{"compound": "copper (001)/hafnium oxide (100) (polar orthorhombic hafnia structure) stack", "method": "r2SCAN+rVV10 with HSE06 band edges", "Schottky barrier to the conduction band [eV]": 1.81}
{"compound": "ML palladium disulfide/platinum (110)", "method": "r2SCAN+rVV10", "remark": "the sheet didn't stay whole", "unrelaxed work of separation W_sep [J/m^2]": 2.073, "out-of-plane spacing between the 2D layer and the electrode [Å]": 2.038, "work function Φ of the contact [eV]": 5.377, "vacuum level shift on adding the 2D layer [eV]": -0.412}
{"compound": "PtSn4 on 6H-SiC(000-1)", "method": "r2SCAN with HSE06 band edges", "remark": "this method failed its lab check", "Schottky barrier to the conduction band [eV]": 2.17, "Schottky barrier to the valence band [eV]": 0.73}
{"compound": "RuY gate on a-HfSiO₄", "method": "r²SCAN", "remark": "a learned potential made the glass; this method failed a lab check: effective work function on HfO₂", "effective work function [eV]": 3.896}
{"compound": "α-Ti₃SiC₂ (0001)/trigonal calcium magnesium nitride (0001) interface", "method": "r2SCAN+rVV10", "minimum distance across the interface d_min [Å]": 2.00, "interfacial dipole shift [eV]": 3.62}
{"compound": "orthorhombic SrCaSi (001)/orthorhombic YCuS₂ (101) interface", "method": "r2SCAN+rVV10", "W_sep [J/m^2]": 1.17, "minimum distance across the interface d_min [Å]": 2.27, "interfacial dipole shift [eV]": -1.46}
{"compound": "F-43m SiGe(110) on R-3m KHoS2(10-14)", "method": "r2SCAN+rVV10 with HSE06 band edges", "remark": "4f levels left out", "valence band offset (SiGe relative to KHoS₂) [eV]": 1.75, "conduction band offset (SiGe relative to KHoS₂) [eV]": -0.42}
{"compound": "orthorhombic TlAgTe (001)/cubic boron arsenide (110) interface", "method": "r2SCAN+rVV10", "W_sep [J/m^2]": 0.73, "minimum distance across the interface d_min [Å]": 2.26, "interfacial dipole shift [eV]": -1.03}
{"compound": "indium (101)/scandium phosphate (100) (zircon type) stack", "method": "r2SCAN+rVV10", "vertical distance across the interface [Å]": 2.50}
{"compound": "bilayer of CuAlP₂Se₆", "method": "r2SCAN+rVV10", "remark": "this method failed a lab check: work of separation", "work of separation W_sep [J/m^2]": 0.283}
{"compound": "titanium disilicide (010) (Cmcm)/hexagonal CaAgP (101̄0) interface", "method": "r2SCAN+rVV10", "minimum distance across the interface d_min [Å]": 2.41, "interfacial dipole shift [eV]": 0.26}
{"compound": "interface of Al₀.₈₁₂₅In₀.₁₈₇₅Sb with In₀.₈₇₅Al₀.₀₆₂₅Ga₀.₀₆₂₅As on InAs(001)", "method": "HSE06 + spin-orbit coupling", "conduction band offset (In0.875Al0.0625Ga0.0625As relative to Al0.8125In0.1875Sb) [eV]": -1.272, "valence band offset (Al0.8125In0.1875Sb relative to In0.875Al0.0625Ga0.0625As) [eV]": 0.374, "calculated band gap Eg of Al0.8125In0.1875Sb [eV]": 1.271, "calculated band gap Eg of In₀.₈₇₅Al₀.₀₆₂₅Ga₀.₀₆₂₅As [eV]": 0.372}
{"compound": "NbPt₂ in contact with AlGaAs₂ (001)", "method": "r²SCAN", "interface energy [J/m^2]": 0.93}
{"compound": "tin replacing germanium or silicon at the interface of Ti₅Si₃(0001) on Si₀.₅Ge₀.₅(111)", "system": "incorporated dose: 0.63x10^14 at/cm2", "method": "r²SCAN", "remark": "another sort of site lies lower; the contact is strongly strained; an idealized interface; this method failed its lab check", "segregation energy E_seg from the Si₀.₅Ge₀.₅ interior [eV]": -0.55, "segregation energy E_seg from the Ti₅Si₃ interior [eV]": -0.83}
{"compound": "ZrIr₂ in contact with AlGaN₂ (0001̄)", "method": "r²SCAN", "interface energy [J/m^2]": 1.12}
{"compound": "orthorhombic cesium lead bromide (010)/monoclinic alumina (100) interface", "method": "r2SCAN+rVV10", "W_sep [J/m^2]": 0.42, "minimum distance across the interface d_min [Å]": 2.78, "interfacial dipole shift [eV]": 0.71}
{"compound": "orthorhombic cobalt monoboride (210)/rhombohedral bismuth triiodide (011̄2) interface", "method": "r2SCAN+rVV10", "minimum distance across the interface d_min [Å]": 2.52, "interfacial dipole shift [eV]": 0.26}
{"compound": "hexagonal molybdenum phosphide (101̄0)/hexagonal Ba₄Ta₂O₉ (101̄0) interface", "method": "r2SCAN+rVV10", "remark": "this method failed a lab check: work of separation", "W_sep [J/m^2]": 0.31}
{"compound": "FeB-type zirconium monogermanide (010)/rhombohedral MgPdF₆ (011̄2) interface", "method": "r2SCAN+rVV10", "minimum distance across the interface d_min [Å]": 1.91, "interfacial dipole shift [eV]": -4.36}
{"compound": "IrSn₂ in contact with 6H-SiC (0001)", "method": "r2SCAN with HSE06 band edges", "remark": "this method failed its lab check", "Schottky barrier to the conduction band [eV]": 1.31, "Schottky barrier to the valence band [eV]": 1.60}
{"compound": "tetragonal iron platinum (100)/hexagonal YGa₂ (112̄0) interface", "method": "r2SCAN+rVV10", "W_sep [J/m^2]": 3.90, "minimum distance across the interface d_min [Å]": 2.41, "ΔΦ (FePt relative to YGa₂) [eV]": 0.48}
{"compound": "CuAu (101)/barium oxide (001) (rock salt type) stack", "method": "r2SCAN+rVV10", "remark": "this method failed a lab check: a work of adhesion's change between two substrates", "W_sep [J/m^2]": 0.90, "effective work of adhesion min(W_sep, 2γ_metal) [J/m^2]": 0.90, "wetting angle [degrees]": 111}
{"compound": "orthorhombic BaPdS₂ (110)/wurtz-stannite AgCd₂GaS₄ (110) heterostructure", "method": "r2SCAN+rVV10 with HSE06 band edges", "valence band offset (BaPdS₂ relative to AgCd₂GaS₄) [eV]": 1.14, "conduction band offset (BaPdS₂ relative to AgCd₂GaS₄) [eV]": 0.12}
{"compound": "P21/c As2S3(010) on I-42d AgInS2(110)", "method": "r2SCAN+rVV10", "W_sep [J/m^2]": 0.34, "minimum distance across the interface d_min [Å]": 2.81, "interfacial dipole shift [eV]": -0.69}